clean Ru(0001), ordered monolayer of the phosphonic acid C2H7O3P (R-PO(OH)2 → RPO3H* + ½ H2, R = ethyl), 4.54 molecules per nm², 2 per cell by optB88-vdW on rev-vdW-DF2 geometries (remark: not checked against measurements) => SAM formation energy per molecule vs the unfunctionalized surface and gas-phase precursor (negative if exothermic) -2.34 eV
cubic BAs in F4̄3m, aluminum-for-boron substitution, neutral by DFT-HSE06 => isotropic on-site force constant of Al 18.2 eV/Å²